formula, symmetry, system, theory, remark, result
tetragonal Ba3ReN4H, #140, -, "Meep, on r2SCAN with the gap of HSE06", -, wire grid polarizer contrast ratio at 193 nm 38.1 dB; pass-axis transmittance of the wire grid at 193 nm 26 %
rhombohedral HgIn2Te4, #146, (10-11) slab, r2SCAN meta-GGA, may be polar, γ_surf 0.3 J m⁻²
monoclinic Ac2O3, #12, temperature: 300, r2SCAN meta-GGA, -, phonon thermal conductivity along the c axis at 300 K from r2SCAN Boltzmann transport calculations 1.42 W/mK
trigonal AsS2, #164, -, rev-vdW-DF2, -, average volume per atom 20 Å^3/atom
K3(O2)I, P4/mmm, -, r2SCAN+rVV10, -, enthalpy of formation -1.4 eV per atom
CaHgTi2O6, R3, -, "Meep, on r2SCAN with the gap of HSE06", -, metalens zone efficiency at 633 nm 54 %
orthorhombic Ga, #65, -, r2SCAN meta-GGA, -, enthalpy of formation 0.1 eV per atom
tetragonal K2HgSnTe4, #82, -, r2SCAN meta-GGA, -, average volume per atom 40 Å^3/atom